Ga_Al centre near the interface of Al2O3-capped Al0.25Ga0.75N(0001), depth 2.8 Å in a-Al2O3 from interface 1 with the Ga face (0001) of Al0.25Ga0.75N, site with 6 O neighbours | DFT-HSE06 (remark: one site in one model; shallow levels aren't counted) | thermodynamically stable charge state for all Fermi levels in the Al0.25Ga0.75N gap 0.00 e